At the HSE level, Hf-site In (In_Hf) in polar orthorhombic HfO2 [Pca2_1, no. 29] (charge -2, spin 1/2, about C1 symmetry, nucleus: O with 3 Hf at 2.10 to 2.17 Å and 1 In at 2.26 Å, 2.26 Å from the atom with the most spin) (remark: this charge is never the stable one; the electron may be partly the host's own) shows a ¹⁷O isotropic hyperfine coupling constant of -86.5 MHz, an axial component of the ¹⁷O hyperfine tensor, (A∥ − A_iso)/2 of -5.47 MHz, a ¹⁷O quadrupole coupling constant of -0.99 MHz, a nuclear quadrupole coupling asymmetry η of 0.46, a site spin magnetisation (Voronoi-cell integration) of 0.056 electrons and a site-projected net spin of s character (PAW sphere) of 0.009 electrons.

At the HSE level, the Y–Cl complex (Y_Al–Cl_O) in α-Al2O3 (charge 0, spin 1/2, about C1 symmetry, nucleus: O with 4 Al at 1.86 to 1.99 Å, 3.13 Å from the atom with the most spin) (remark: this charge is never the stable one) shows a ¹⁷O isotropic hyperfine coupling constant of -49.0 MHz, an axial component of the ¹⁷O hyperfine tensor, (A∥ − A_iso)/2 of -2.24 MHz, a ¹⁷O quadrupole coupling constant of 2.14 MHz, a nuclear quadrupole coupling asymmetry η of 0.40, a site spin magnetisation (Voronoi-cell integration) of 0.042 electrons and a site-projected net spin of s character (PAW sphere) of 0.005 electrons.

At the r2SCAN on HSE06 geometries level, the Nb–La complex (Nb_Zr–La_Zr) in monoclinic ZrO2 [P2_1/c, no. 14] (charge -1, spin 1/2, about C1 symmetry, nucleus: O with 1 Nb at 2.04 Å and 2 Zr at 2.10 to 2.14 Å, 2.04 Å from the atom with the most spin) (remark: in a test radical the isotropic part was over 25% off the all-electron value) shows a ¹⁷O isotropic hyperfine coupling constant of -0.42 MHz and an axial component of the ¹⁷O hyperfine tensor, (A∥ − A_iso)/2 of -3.35 MHz.